When the (10-11) face of Sc₂ON (P6₃/mmc) is calculated with DFT (r2SCAN), the surface energy per unit area is 1.72 J/m². We ran DFT (r2SCAN) on Ca₂YHf₃Sb₆ (C2/m) and found that its mean E_vac for a set of vacancies is 2.11 eV. We ran DFT (r2SCAN) on a neutral N vacancy in Li4ScHf2N5 (P21/c) (N-rich) and found that its energy of formation is 4.40 eV. When BiAsSe3 (P21/c) is calculated with r2SCAN+D4, the net magnetic moment μ is 0.00 μB/atom. We ran DFT (r2SCAN) on VGeSi (P3₂12) (remark: the magnetic order is undecided) and found that its maximum local magnetic moment is 0.30 μB, its magnetisation μ0M is 0.09 T, its abs((N_↑ − N_↓)/(N_↑ + N_↓)) at EF is 26 % and its energy of the lowest non-ferromagnetic order relative to the ferromagnetic state is 3 meV per magnetic atom. When the (110) face of half-Heusler ZrRuTe is calculated with RPBE, the H adsorption energy (RPBE) is -0.44 eV. When TaVO4 (P2/c) is calculated with r2SCAN+rVV10, the bulk modulus is 225 GPa. We ran DFT (r2SCAN) on the (001) face of TiMnCo (Cmcm) and found that its surface energy per unit area is 2.37 J/m². When CaLu2ZrTe6 (Fdd2) is calculated with G0W0 with spin-orbit coupling, the calculated E_gap is 0.86 eV. When Sc18Sn4N17 (P-3m1) is calculated with r2SCAN+rVV10, the E_f is -1.99 eV atom⁻¹. When Bi6SeO12 (R-3) is calculated with the study of doping limits (r2SCAN, against HSE06's band edges), the p-type pinning energy relative to the VBM is 1.21 eV. We ran DFT (r2SCAN) on the (130) face of Hf₄ZnN₂ (Cmcm) and found that its electron work function is 3.73 eV. We ran DFT (r2SCAN) on the (100) face of NaHfO(AsO₄) (C2/c) and found that its surface energy per unit area is 0.69 J/m². When AgBiO₂ (C2/c) is calculated with DFT (r2SCAN), the E_f is -0.79 eV atom⁻¹. We ran DFT (r2SCAN) on HfRu₃Al₂ (P-3m1) and found that its E_f is -0.75 eV atom⁻¹. We ran BEEF-vdW on NbGaGe (Cmcm) and found that its E_f is -0.28 eV atom⁻¹.